Simulation summary

RuCo₃B₅ (space group I4₁/amd, #141) by r²SCAN (remark: the magnetic order is undecided) → magnetization M 0.0 Bohr magnetons per atom
CrFeRb₄O₈ (space group P2₁/m, #11) by r2SCAN, calibrated → ⁵⁷Fe Mössbauer isomer shift δ -1.02 mm/s
InMo(BO3)2 (space group R-3), temperature: 300 by r2SCAN+U → relative weight of four-phonon processes in the scattering of heat-conducting phonons at 300 K (r2SCAN+U Boltzmann transport) 3.8 %, Λ50 (r2SCAN+U phonon BTE, 300 K) 78.8 nm
ordered Mg₀.₅Cd₀.₅Se₂ (space group R-3, #148), temperature: 600, bands: hse06, carriers: holes, doping: 19 by phonons at Γ and the response to a field (r2SCAN+rVV10) → DC dielectric constant specified in the AMSET settings 12.5, effective polar-mode energy Epo 22 meV
MgAl2S4 (space group Imma) by r²SCAN → incompressibility 38 GPa
GaZnPS (space group P3m1, #156) by HSE06 → theoretical Eg (direct) 1.90 eV, theoretical electronic band gap Eg with SOC included 1.87 eV
Ag₃Ge₅P₆(411) surface (space group I-43m, #217) by r²SCAN (remark: perhaps lowered by a distortion) → surface formation energy 0.9 J m⁻²
ordered LiMg₀.₅Cd₀.₅Bi (space group P-4m2, #115) by r2SCAN+rVV10 → density ρ 6.05 g/cm^3, energy relative to the most stable decomposition products 5 meV/atom, cohesive energy (E_coh) 2.33 eV atom⁻¹
Tl4In8SnSi2Te19 (space group C2), temperature: 300 by r2SCAN+rVV10 → c-axis lattice thermal conductivity at 300 K from the Boltzmann transport equation with r2SCAN 0.23 W/(m K)
Ba3SrSc2Ta2O12 (space group P42/mcm) by r²SCAN → static dielectric constant κ 45
Nb6InBi (space group Pm-3) by r²SCAN → mean atomic volume 19 Å3/atom
Sn₃AlLiO₈ (space group P6₃mc, #186) by HSE06 → theoretical energy gap 4.1 eV